Computed values

| compound | symmetry | method | total energy with respect to the Pm configuration with 62% unlike-atom pairs [meV per atom] |
|---|---|---|---|
| Al$_{3}$SiCP$_{2}$N | Cm, monoclinic | r2SCAN | 167.4 |